DFT results

diffusion of the pair of substitutional Mn and a vacancy on Si sites along the Σ11 (113)[1-10] symmetric tilt grain boundary in fluorite NiSi2 by PBEsol (remark: not checked against measurements) -> defect segregation energy, E$_{seg}$, from the NiSi$_2$ bulk to the boundary (negative for attraction) -0.65 eV
diffusion of the interstitial O along the coincidence interface of Si-terminated NiSi2(111) with Ta-terminated WC-type TaN(0001), matched at 7:12 surface cells, rotated by 10.9°, TaN strained by -1% and -1% by RPBE (remark: the same calculation in r2SCAN missed its lab check; an idealized interface) -> defect segregation energy, E$_{seg}$, from the NiSi$_2$ bulk to the boundary (negative for attraction) -1.87 eV